First-principles data

the learned potential PET-MAD (on structures that it relaxed and DFT didn't) predicts that CaCdF4 (P4/mmm) (ion: F, by: vacancy) has a fluorine vacancy migration energy Em (machine-learning interatomic potential) of 0.23 eV and a MLIP migration energy for three-dimensional vacancy-mediated F diffusion of 0.31 eV.